Computed values

Calculations on ScZrGa4 [F-43m] with DFT-r2SCAN yield a formation energy of -0.55 eV per atom.
With r²SCAN+D3(BJ), we obtain for TaNa₃S₂Se₂ [Fmm2] (remark: doubtful: it includes the strain energy of another functional's geometry) a formation energy of -1.28 eV per atom.